DFT results

- Ga substituting for one Al atom in the top layer of Al/Rh-terminated RhAl(110): rev-vdW-DF2 (remark: this method missed its lab check on pure metals) substitution energy E_sub with GaH3 gas minus 3/2 H2 as the Ga reservoir and solid Al as the Al reservoir -1.18 eV, segregation energy ΔE_seg referenced to a like site 4.3 Å beneath the surface (negative values favour this site) -0.53 eV
- Al on Zr's site in amorphous Ru50Zr50, mean over sites: r2SCAN (remark: not checked against measurements; a learned potential made the glass; only 1 site gave a value) substitutional defect formation energy (bulk Al and bulk Zr reservoirs) 0.36 eV
- F in place of one Si atom 5.1 Å below the Si-terminated C49-TiSi2(021) surface, axes a < c < b: BEEF-vdW on rescaled rev-vdW-DF2 geometries (remark: the same calculation in rev-vdW-DF2 missed its lab check on pure metals; the real surface would probably be partly covered by its own adatoms) substitution energy of F for Si (F referenced to gas-phase HF minus ½ H2, Si to solid Si) 2.25 eV
- Cl substituting for one Si atom at a depth of 3.0 Å in Si-terminated NiSi2(111): r²SCAN+rVV10 on rescaled rev-vdW-DF2 geometries (remark: the same calculation in rev-vdW-DF2 missed its lab check on pure metals) substitution energy of Cl for Si (Cl referenced to gas-phase HCl minus ½ H2, Si to solid Si) 3.38 eV, segregation energy ΔE_seg referenced to a like site 4.6 Å beneath the surface (negative values favour this site) -0.11 eV